Simulation summary

formula & space group & theory & remark & result \\
\hline
triclinic C$_{12}$H$_{8}$CdN$_{2}$O$_{3}$S$_{2}$ & P$\bar{1}$ & r²SCAN+rVV10 & - & energy above the convex hull 218 meV atom⁻¹; cohesion energy 5.13 eV/atom; density ρ 2.27 g/cm^3 \\
monoclinic TeBrO$_{3}$F$_{5}$ & P2$_{1}$/c & r²SCAN+rVV10 & - & number of 2p electrons per oxygen atom in filled states 4.6; occupied O 2p band center relative to the valence band maximum -1.92 eV; number of 2p electrons per fluorine atom in filled states 5.5; occupied F 2p band center relative to the valence band maximum -3.32 eV \\
tetragonal Al$_{2}$Co$_{9}$Y & P4/mbm & r2SCAN & - & average volume per atom 12.7 Å³/atom \\
V4AlGeC2 & P-6m2 & r2SCAN & metallic, and in good metals electrons carry most of the heat & B/G 1.49; longitudinal sound velocity 7.96 km s⁻¹; S-wave velocity V$_{S}$ 4.74 km s⁻¹; average elastic wave velocity v$_{m}$ 5.24 km s⁻¹; T$_{Debye}$ 686 K; amorphous limit of the lattice thermal conductivity 1.9 W/m-K \\